Simulation summary

Formula & Space group & Functional & Result \\
\hline
InGaPaCl$_6$ & P-31c & r2SCAN+rVV10 & nearest neighbours (Pa–Cl) 2.65 Å; nearest neighbours (Ga–Cl) 2.97 Å; nearest neighbours (In–Cl) 3.13 Å \\
Mg$_2$Pd$_4$Pt$_2$B & I4/mmm & r2SCAN & nearest neighbours (Pt–B) 2.05 Å; nearest neighbours (Pd–B) 2.08 Å; nearest neighbours (Mg–Pd) 2.84 Å \\
Zr$_2$Ir$_3$Si$_4$ & Cmce & r2SCAN & nearest neighbours (Ir–Si) 2.39 Å; nearest neighbours (Zr–Si) 2.84 Å \\
ScZr$_2$Co & Pnma & r2SCAN & nearest neighbours (Zr–Co) 2.51 Å; nearest neighbours (Sc–Co) 2.56 Å \\
ScNi$_{15}$Al$_4$ & P4/mmm & r2SCAN & nearest neighbours (Ni–Ni) 2.47 Å; nearest neighbours (Ni–Al) 2.48 Å; nearest neighbours (Sc–Ni) 2.52 Å \\
SrCr$_2$O$_4$ & P2$_1$/m & r2SCAN+U & nearest neighbours (Cr–O) 1.98 Å; nearest neighbours (Sr–O) 2.48 Å \\
CuCr$_2$O$_5$ & C2/c & r2SCAN+U & nearest neighbours (Cr–O) 1.80 Å; nearest neighbours (Cu–O) 1.80 Å \\
Ca$_3$Cu$_4$Si$_4$ & Immm & r2SCAN & nearest neighbours (Cu–Si) 2.34 Å; nearest neighbours (Ca–Cu) 3.09 Å \\
TaNb$_3$Ga$_2$B$_2$ & P3m1 & r2SCAN & nearest neighbours (Nb–B) 2.23 Å; nearest neighbours (Ta–B) 2.23 Å; nearest neighbours (Nb–Ga) 2.82 Å \\
Y2RuPdC & P4/mmm & r2SCAN & nearest neighbours (Ru–C) 1.91 Å; nearest neighbours (Y–C) 2.47 Å; nearest neighbours (Y–Pd) 3.13 Å \\
Na$_4$CoBr$_6$ & Cc & r2SCAN+U+rVV10 & nearest neighbours (Co–Br) 2.39 Å; nearest neighbours (Na–Br) 2.78 Å \\
Ga$_2$CrCl$_8$ & C2/m & r2SCAN+U+rVV10 & nearest neighbours (Ga–Cl) 2.13 Å; nearest neighbours (Cr–Cl) 2.42 Å \\
Ta$_2$NbS$_6$ & C2/m & r2SCAN+rVV10 & nearest neighbours (Ta–S) 2.39 Å; nearest neighbours (Nb–S) 2.49 Å \\
La$_5$CuZn$_4$ & P4/mmm & r2SCAN & nearest neighbours (La–Cu) 3.19 Å; nearest neighbours (La–Zn) 3.23 Å \\
Ni$_2$S$_3$ & R-3c & r2SCAN & nearest neighbours (Ni–S) 2.28 Å \\
Li$_2$CaIrCl$_8$ & P-1 & r2SCAN+rVV10 & nearest neighbours (Ir–Cl) 2.31 Å; nearest neighbours (Li–Cl) 2.32 Å; nearest neighbours (Ca–Cl) 2.67 Å \\
K$_3$AgCu$_2$Br$_8$ & P-3m1 & r2SCAN+rVV10 & nearest neighbours (Cu–Br) 2.29 Å; nearest neighbours (Ag–Br) 2.72 Å; nearest neighbours (K–Br) 3.12 Å \\
CsPb$_2$F$_5$ & I4/mmm & r2SCAN+rVV10 & nearest neighbours (Pb–F) 2.31 Å; nearest neighbours (Cs–F) 3.02 Å \\
Co$_3$O$_2$F$_4$ & P-1 & r2SCAN+U & nearest neighbours (Co–O) 1.74 Å; nearest neighbours (Co–F) 1.96 Å \\
LaMg$_3$Ru & P2$_1$/m & r2SCAN & nearest neighbours (La–Ru) 2.39 Å; nearest neighbours (Mg–Ru) 2.77 Å \\
Ta$_2$NbZn & P4/mmm & r2SCAN & nearest neighbours (Ta–Zn) 2.80 Å; nearest neighbours (Ta–Nb) 2.82 Å \\
Rb3K2TlF6 & C2/m & r2SCAN & nearest neighbours (K–F) 2.69 Å; nearest neighbours (Rb–F) 2.76 Å; nearest neighbours (Tl–F) 2.77 Å \\
C$_{13}$H$_{17}$NO$_4$S & P2$_1$ & r2SCAN+rVV10 & nearest neighbours (H–N) 1.02 Å; nearest neighbours (C–H) 1.08 Å; nearest neighbours (C–O) 1.37 Å; nearest neighbours (C–C) 1.39 Å; nearest neighbours (O–S) 1.43 Å; nearest neighbours (C–N) 1.46 Å \\
(HBr)(Br2) & P-1 & r2SCAN+rVV10 & nearest neighbours (H–Br) 1.46 Å; nearest neighbours (Br–Br) 2.35 Å \\